First-principles data

Formula & Case & Functional & Remark & Minimum segregation energy over all sites, relative to the most stable bulk Mo site (negative if bound) [eV] \\
\hline
Si-decorated Σ9 (114)[1$\bar{1}$0] symmetric tilt grain boundary in bcc Mo & 1.19 at/nm² of solute & r²SCAN & this method missed its lab check & -1.32 \\